Calculated properties

wurtzite InAs (P63mc), +1.6% uniaxial strain along [0001], other dimensions held; GFN1-xTB (tight binding); lowest Γ-point phonon frequency excluding acoustic modes (imaginary reported as negative) 20.54 1/cm
Pt₄AlGa₃Ge₄ (P4̄3m, No. 215); GGA-PBEsol (remark: without LO-TO splitting); highest phonon wavenumber at q = 0 (without LO–TO splitting) 275 1/cm
KAlS2 (R-3m); HSE; effective mass of electrons 0.39 m₀
V₄Mo (R3̄m, No. 166), at 12 GPa; r²SCAN (remark: without LO-TO splitting); highest phonon wavenumber at q = 0 (without LO–TO splitting) 289 1/cm
Hf₂PtAl₃ (Cmmm, No. 65), on the lattice of Ti2PtAl3; PET-OMat-S (machine-learned potential) (remark: without LO-TO splitting); highest phonon wavenumber at q = 0 (without LO–TO splitting) 369 1/cm
Ba4As2HBr (R-3m), +3% biaxial strain in the (0001) plane; HSE; lowest Γ-point phonon frequency excluding acoustic modes (imaginary reported as negative) 32.67 1/cm
BaSnS3 (C2/m); PET-OMAD-S (machine-learned potential); V/N 25.3 Å³ per atom
K₂GeH₆ (P3̄m1, No. 164), on the lattice of K2SiH6; DD-RSH-CAM; calculated energy band gap 2.96 eV
NiAuBi2 (P-3m1), on the lattice of NiAuSn2; GGA-PBEsol; mean density of states in a window of roughly ±0.2 eV centred on EF 0.413 states/eV per atom
Pb₄SSe₂Te (P2/m, No. 10); HISS; calculated minimum vertical band gap 0.683 eV
Au₂TiAl (P4/mmm, No. 123); optB88-vdW (remark: doubtful); mean Fermi velocity ⟨vF⟩ 5.018 10⁵ m/s
BaHfP₂ (R3̄m, No. 166); r²SCAN; lowest Γ-point phonon frequency excluding acoustic modes (imaginary reported as negative) 82.73 1/cm
Sc₂CO (R3̄m, No. 166); r²SCAN; ρ 3.617 g/cm3; ⟨dNN⟩ 2.169 Å; cell length a 3.356 Å; cell parameter along the c axis 33.30 Å; average distance from the Sc site to the atoms in its nearest-neighbour shell 2.244 Å
Ca₃SrNb₂O₉ (P3̄m1, No. 164); HSE; max. Γ phonon freq. (computed cell) 904.1 1/cm
NaCa₂AlS₄ (I4̄2m, No. 121); HSE (remark: doubtful: it relaxed to a cell whose proportions differ from the given one's by over 8%); enthalpy of formation -1.70 eV atom⁻¹
Cu₄Si (I4/m, No. 87), +2.25% uniaxial strain along [001]; GGA-PBEsol; lowest Γ-point phonon frequency excluding acoustic modes (imaginary reported as negative) 132.7 1/cm
Heusler HfPd₂Sn, -1.6% biaxial strain in the (001) plane; HSE (remark: without LO-TO splitting); highest phonon wavenumber at q = 0 (without LO–TO splitting) 149 1/cm
Pd₂GeSb (Pmc2₁, No. 26); r²SCAN; ρ 9.131 g/cm3; ⟨dNN⟩ 2.575 Å; cell length a 3.912 Å; lattice parameter b 6.605 Å; cell parameter along the c axis 5.732 Å; average nearest-neighbor distance at the 10-coordinate Pd site 2.858 Å
ordered Sn₀.₅Si₀.₅P (Cm, No. 8); rVV10 (remark: doubtful: it relaxed to a cell whose proportions differ from the given one's by over 8%); calculated energy band gap 0.00 eV
BeTlAlSe₄ (I4̄, No. 82); GGA-PBEsol; calculated minimum vertical band gap 0.812 eV
Ba₂SnS₄ (Ama2, No. 40); GGA-PBEsol; effective mass of electrons 0.47 m₀
Cd7HgSe8 (P3m1); r²SCAN; ρ 5.804 g/cm3; ⟨dNN⟩ 2.657 Å; cell length a 4.345 Å; cell parameter along the c axis 28.34 Å; average nearest-neighbor distance at the 4-coordinate Se site 2.659 Å
CoMnO3 (R-3); HSE; calculated minimum vertical band gap 2.522 eV; largest atomic spin magnetic moment 2.702 μ_B
ordered Ge₀.₃₇₅Sn₀.₆₂₅ (P4̄3m, No. 215); HSE (remark: doubtful: it includes the strain energy of another functional's geometry); enthalpy of formation 0.04 eV atom⁻¹